{"compound": "surface reaction H₂* → 2 H* over the Si-terminated (110) plane of Mo₅Si₃", "method": "rev-vdW-DF2", "remark": "this method missed its lab check; the path may rise further; probably too high; only an estimate, as no saddle converged", "forward activation barrier from the adsorbed reactant [eV]": 0.16, "transition-state energy relative to the gas-phase reactant [eV]": 0.10}
{"compound": "the reaction RuO(OH)* → RuO2* + H* on Al/Ru-terminated RuAl(110)", "method": "optB88-vdW//rev-vdW-DF2", "remark": "the same calculation in rev-vdW-DF2 missed its lab check", "forward activation barrier from the adsorbed reactant [eV]": 1.00}
{"compound": "dissociation of adsorbed NH₃ into adsorbed NH₂ and H on CH₃-precovered Ru(0001) (6.9 CH₃ per nm²)", "system": "periodic surface cell of 1.02 square nanometres", "method": "optB88-vdW//rev-vdW-DF2", "remark": "the same calculation in rev-vdW-DF2 missed its lab check on clean surfaces' barriers", "forward activation barrier from the adsorbed reactant [eV]": 1.21, "reverse activation barrier from the separately adsorbed products [eV]": 0.94, "transition-state energy relative to the gas-phase reactant [eV]": 0.35, "difference in gas-referenced transition-state energy between the covered and clean surfaces (covered − clean) [eV]": 0.25}
{"compound": "reaction MoO2(acac)2* → MoO2(acac)* + acac* on Mo(110) precovered with 11.4 Si per nm²", "system": "1.75 nm² cell, acac: acetylacetonate", "method": "rev-vdW-DF2", "remark": "this method missed its lab check on clean surfaces' barriers; the barrier may be too high, as the path starts above the reactants' lowest state; DFT didn't follow the whole path", "forward activation barrier from the adsorbed reactant [eV]": 0.99, "transition-state energy relative to the gas-phase reactant [eV]": -2.15}
{"compound": "HF* → F* + H* step on Al-terminated Al₃Ta(110) carrying a preadsorbed fluorine density of 17.2 per nm²", "system": "periodic surface cell of 1.4 square nanometres", "method": "optB88-vdW//rev-vdW-DF2", "remark": "the same calculation in rev-vdW-DF2 missed its lab check on clean surfaces' barriers; the surface itself rearranges; the layer rearranges into a lower form than its reference; the layer has a lower arrangement that the search missed; counts from the reactant's rearranged layer; the top may be too high, as its layer is in a higher form than the reactant's; may include a further rebuilding of the surface; the layer is metastable", "forward activation barrier from the adsorbed reactant [eV]": 1.32, "reverse activation barrier from the separately adsorbed products [eV]": 2.41}
{"compound": "decomposition of SiCl₄* to SiCl₃* + Cl* over silicon-terminated tetragonal WSi₂(112) with preadsorbed oxygen (12.1 atoms/nm²)", "system": "periodic surface cell of 1.24 square nanometres", "method": "RPBE//rev-vdW-DF2", "remark": "the surface itself rearranges; the barrier may be too high, as the path starts above the reactants' lowest state; the layer rearranges into a higher form than its reference, and a lower one may exist; may include a further rebuilding of the surface; the barrier may be too low, as DFT didn't follow the whole path; the reactant is unbound in this method, so this means little", "forward activation barrier from the adsorbed reactant [eV]": 2.36}
{"compound": "reaction HfCpNCl2* → HfNCl2* + (Cp)* on Hf/N-terminated HfN(100)", "method": "RPBE//rev-vdW-DF2", "remark": "the saddle is mainly another motion than the bond's breaking", "forward activation barrier from the adsorbed reactant [eV]": 1.57}
{"compound": "the reaction SiHF3* → SiHF2* + F* on Pt(111)", "method": "r2SCAN+rVV10//rev-vdW-DF2", "remark": "the same calculation in rev-vdW-DF2 missed its lab check; it probably has a faster way to split; DFT didn't follow the whole path", "forward activation barrier from the adsorbed reactant [eV]": 0.98, "transition-state energy relative to the gas-phase reactant [eV]": 0.64}
{"compound": "the reaction Co(acac)* → Co* + acac* on Co/Si-terminated CoSi2(110)", "system": "acac: acetylacetonate", "method": "rev-vdW-DF2", "remark": "this method missed its lab check; the barrier may be too low, as DFT didn't follow the whole path", "forward activation barrier from the adsorbed reactant [eV]": 0.66}
{"compound": "the reaction O2* → 2 O* on Ir(111) precovered with 1.9 hfac per nm²", "system": "1.61 nm² cell, hfac: hexafluoroacetylacetonate", "method": "optB88-vdW//rev-vdW-DF2", "remark": "the same calculation in rev-vdW-DF2 missed its lab check on clean surfaces' barriers", "forward activation barrier from the adsorbed reactant [eV]": 0.04, "reverse activation barrier from the separately adsorbed products [eV]": 2.34}
{"compound": "reaction iPr-dad* → CH3CH(CH3)NCHCH* + CH3CH(CH3)N* on Al-terminated NiAl(100)", "system": "iPr-dad: 1,4-diisopropyl-1,4-diazabutadiene", "method": "RPBE//rev-vdW-DF2", "forward activation barrier from the adsorbed reactant [eV]": 0.62, "transition-state energy relative to the gas-phase reactant [eV]": -1.46}
{"compound": "cyclo[CH₂CH₂CH₂CH₂CHCH]* → cyclo[CH₂CH₂CH₂CHCHCH]* + H* on the Si-terminated hexagonal MoSi₂(101̄1) surface", "method": "RPBE//rev-vdW-DF2", "forward activation barrier from the adsorbed reactant [eV]": 1.80, "transition-state energy relative to the gas-phase reactant [eV]": 1.29}
{"compound": "the reaction Rh(acac)(CO)2* → Rh(CO)2* + acac* on Rh(211) precovered with 5.6 Al per nm²", "system": "1.78 nm² cell, acac: acetylacetonate", "method": "rev-vdW-DF2", "remark": "this method missed its lab check on clean surfaces' barriers; it may split as it lands; the barrier may be too high, as the path starts above the reactants' lowest state; further bonds break past the saddle", "forward activation barrier from the adsorbed reactant [eV]": 1.75}
{"compound": "the reaction TiCpCl3* → TiCpCl2* + Cl* on Al-terminated γ-TiAl(110) precovered with 7.3 CH3 per nm²", "system": "1.37 nm² cell", "method": "optB88-vdW//rev-vdW-DF2", "remark": "the same calculation in rev-vdW-DF2 missed its lab check on clean surfaces' barriers; the surface itself rearranges; the layer rearranges into a lower form than its reference; counts from the reactant's rearranged layer", "forward activation barrier from the adsorbed reactant [eV]": 1.18}
{"compound": "reaction Sc(acac)3* → Sc(acac)2* + acac* on Al/Sc-terminated Al3Sc(111) precovered with 6.9 H per nm²", "system": "2.03 nm² cell, acac: acetylacetonate", "method": "optB88-vdW//rev-vdW-DF2", "remark": "the same calculation in rev-vdW-DF2 missed its lab check on clean surfaces' barriers; the search may have missed a lower arrangement of the layer; DFT didn't follow the whole path", "forward activation barrier from the adsorbed reactant [eV]": 1.19, "transition-state energy relative to the gas-phase reactant [eV]": -1.34, "difference in gas-referenced transition-state energy between the covered and clean surfaces (covered − clean) [eV]": 1.23}
{"compound": "fragmentation of surface-bound Ta(CH₃)₃Cl₂ into Ta(CH₃)₂Cl₂ and CH₃ adsorbates on Si-terminated TaSi₂(101̄2) after preadsorption of 7.9 × 10¹⁴ Cl atoms/cm²", "system": "periodic surface cell of 1.53 square nanometres", "method": "optB88-vdW//rev-vdW-DF2", "remark": "the same calculation in rev-vdW-DF2 missed its lab check on clean surfaces' barriers; the surface itself rearranges; the layer rearranges into a lower form than its reference; counts from the reactant's rearranged layer; the top may be too high, as its layer is in a higher form than the reactant's; may include a further rebuilding of the surface; DFT didn't follow the whole path", "forward activation barrier from the adsorbed reactant [eV]": 0.90}
{"compound": "elementary step CH₃O* → CH₃* + O* on the Si-terminated (210) surface of HfSi (cell with b < c < a)", "method": "rev-vdW-DF2", "remark": "this method missed its lab check; a structure isn't fully relaxed", "forward activation barrier from the adsorbed reactant [eV]": 1.31}
{"compound": "reaction AlH3(N(CH3)3)* → AlH2(N(CH3)3)* + H* on Al-terminated Al3Ti(110) precovered with 17.1 Al per nm²", "system": "periodic surface cell of 1.4 square nanometres", "method": "r2SCAN+rVV10//rev-vdW-DF2", "remark": "the same calculation in rev-vdW-DF2 missed its lab check on clean surfaces' barriers; the saddle has no imaginary mode on a rigid slab", "forward activation barrier from the adsorbed reactant [eV]": 0.32, "transition-state energy relative to the gas-phase reactant [eV]": -0.82, "difference in gas-referenced transition-state energy between the covered and clean surfaces (covered − clean) [eV]": 0.79}
{"compound": "reaction Al(Me-amd)Cl* → Al(Me-amd)* + Cl* on Al/Cu-terminated η2-CuAl(001) (axes b < c < a)", "system": "Me-amd: N,N'-dimethylacetamidinate", "method": "optB88-vdW//rev-vdW-DF2", "remark": "the same calculation in rev-vdW-DF2 missed its lab check", "forward activation barrier from the adsorbed reactant [eV]": 1.30}
{"compound": "cyclo[CH(SiI₂)CHCHCHCH]* → cyclo[CH(SiI)CHCHCHCH]* + I* on the Ni/Si-terminated NiSi(010) surface (axes b < a < c)", "method": "RPBE//rev-vdW-DF2", "remark": "a bond is so stretched that an adsorbate may be little more than its pieces", "forward activation barrier from the adsorbed reactant [eV]": 0.07}
{"compound": "the reaction PtCl2(CO)2* → PtCl2(CO)* + CO* on Si-terminated PtSi(011) (axes b < a < c) precovered with 3.8 N(CH3)2 per nm²", "system": "1.58 nm² cell", "method": "rev-vdW-DF2", "remark": "this method missed its lab check on clean surfaces' barriers; an adsorbed state may be short-lived; it may split as it lands; DFT didn't follow the whole path", "forward activation barrier from the adsorbed reactant [eV]": 0.44}
{"compound": "the reaction Al(Me-amd)* → Al* + Me-amd* on Co(0001)", "system": "Me-amd: N,N'-dimethylacetamidinate", "method": "optB88-vdW//rev-vdW-DF2", "remark": "the same calculation in rev-vdW-DF2 missed its lab check", "forward activation barrier from the adsorbed reactant [eV]": 1.06}
{"compound": "CH₂CO* → CH₂* + CO* step on MnP-type RhSi(011) (setting b < a < c) with Si termination and 15.2 Si atoms nm⁻² of precoverage", "system": "periodic surface cell of 1.58 square nanometres", "method": "RPBE//rev-vdW-DF2", "forward activation barrier from the adsorbed reactant [eV]": 1.72, "transition-state energy relative to the gas-phase reactant [eV]": 0.44}
{"compound": "reaction Ta(NH3)Cp(CO)2* → Ta(NH2)Cp(CO)2* + H* on N-terminated ε-TaN(10-11)", "method": "optB88-vdW//rev-vdW-DF2", "remark": "the same calculation in rev-vdW-DF2 missed its lab check; a bond is so stretched that an adsorbate may be little more than its pieces; a pose with a barely broken bond is lower", "forward activation barrier from the adsorbed reactant [eV]": 0.75}